First-principles data

compound & space group & method & result \\
\hline
In$_{2}$O(PO$_{4}$) & P$\bar{1}$ & r2SCAN meta-GGA & density 5.64 g/cm³; energy above competing phases -16 meV/atom; cohesive energy 4.90 eV/atom \\
CsCu4Se3 & P4/mmm & r2SCAN meta-GGA & energy of formation -0.46 eV/atom \\